With PBEsol+DMFT, we obtain for tetragonal Cs₂RuBrCl₅ (space group I4mm, No. 107) a theoretical band-gap energy of 0.46 eV.
With DFT-HSE06, we obtain for triclinic In₃Ga₂AlP₂As₄ (space group P1, No. 1) a theoretical band-gap energy of 1.41 eV.
With r2SCAN+SOC, we obtain for Cu2SbTe (space group P-6m2) a density of states N(E) averaged over approximately EF ± 0.2 eV of 0.440 states/eV per atom.
With BEEF-vdW, we obtain for rhombohedral ordered Hg₀.₂₅Zn₀.₇₅S₀.₇₅Se₀.₂₅ (space group R3m, No. 160) a formation energy from the elements of -0.62 eV/atom.
Calculations on orthorhombic Sr₂CdO₃ (space group Imm2, No. 44) with DFT-HSE06 yield an electron effective mass m* of 0.34 m_0.
Calculations on trigonal SrGe₂Se₃ (space group P3̄m1, No. 164) with DFT (LDA) yield a lowest zone-centre optic mode frequency (negative when imaginary) of 11.73 cm^-1.
Calculations on trigonal MgYAu₂Cd₂ (space group P3̄m1, No. 164) with DFT-r2SCAN yield an atomic volume of 21.2 Å³/atom.
With DFT-PBEsol, we obtain for rhombohedral Pb₅Ge₂S₅Se₂ (space group R3m, No. 160) a lowest zone-centre optic mode frequency (negative when imaginary) of -61.54 cm^-1.